DFT results

compound; system; theory; remark; log10 of the reaction probability per collision from the gas (300 °C)
the reaction Si2Cl6* → 2 SiCl3* on Si-terminated IrSi(011) (axes b < a < c) precovered with 19.1 Ir per nm²; 1.57 nm² cell; harmonic transition-state theory on optB88-vdW//rev-vdW-DF2; "the same calculation in rev-vdW-DF2 missed its lab check on clean surfaces' barriers; DFT didn't follow the whole path; the saddle is mainly another motion than the bond's breaking; may be too fast, as any rise to the separated fragments isn't counted"; -2.8